bixbyite In2O3 [Ia-3], Mo on In's site next to interstitial O, charge 0, spin 1/2, on the In site with 6 O at a mean 2.19 Å, about C1 symmetry, nucleus: In with 7 O at 2.14 to 2.30 Å, 3.52 Å from the atom with the most spin
functional: DD-PBE0 on HSE06 geometries
¹¹⁵In nuclear quadrupole coupling constant: 130 MHz
∫(ρ↑ − ρ↓) dV over the atom's Voronoi cell: 0.005 electrons